Simulation summary

According to r2SCAN, V2CGe in R3m has a density of states within about 0.2 eV of the Fermi level of 0.644 states/eV per atom and a mean Fermi velocity of 2.954 10⁵ m/s.
According to HSE06, the (001) face of Mg2GaAl2 intermetallic in P2/m (6.9 Å thick) has a density of states within about 0.2 eV of the Fermi level of 0.239 states/eV per atom.
At the TM level, a slab cut parallel to the (110) plane of molybdenum phosphide MoP (approximately 8 Å thick, with N on the outermost P sites) shows a density of states within about 0.2 eV of the Fermi level of 0.757 states/eV per atom.
According to r²SCAN+D3(BJ)-ATM+SOC, the (101) surface of PdAuAl4 in P4/mmm (6.9 Å film) has a density of states within about 0.2 eV of the Fermi level of 0.498 states/eV per atom.